DFT results

With r2SCAN, we obtain for SrHgGeSe₄ in #40 a m_e* of 0.47 m_0. Calculations on Ac₂HfN₂S₂ in #139 with r2SCAN yield an orientationally averaged effective hole mass (harmonic average) of 0.383 m_0.